Calculated properties

## Rb2PbBr2I2 (I4/mmm)
hybrid DFT (HSE06) results
volume: 46.8 Å³ per atom